DFT-r2SCAN gives Pt_Al (q = 0) (next to 6 Al, 2 Cu and 6 Ni) in Pt-Ni-Cu-Al compound PtNi4CuAl6 [P4mm, No. 99] (simulation box of 24 atoms) a mean outward relaxation of the nearest neighbours around the defect of 0.046 angstrom and a maximum displacement of a host atom from its unrelaxed position of 0.152 angstrom.